Computed values

Q: What does rev-vdW-DF2 give for the reaction Ru(chd)(CO)3* → Ru(chd)(CO)2* + CO* on Ru(10-15) precovered with 5.9 O per nm² (1.69 nm² cell, chd: 1,3-cyclohexadiene) (remark: this method missed its lab check on clean surfaces' barriers; the layer rearranges into a higher form than its reference, and a lower one may exist; the search may have missed a lower arrangement of the layer)?
A: The transition-state level on the energy profile, with the gas-phase reactant as zero is -2.47 eV.

Q: What does RPBE//rev-vdW-DF2 give for (CH$_3$)$_3$CNH$_2$(ads) → (CH$_3$)$_3$CNH(ads) + H(ads) on Mo(110) at a C$_6$H$_6$ precoverage of 1.7 nm⁻² (1.75 nm² cell) (remark: any barrier to entering the layer is left out)?
A: The transition-state level on the energy profile, with the gas-phase reactant as zero is 1.04 eV.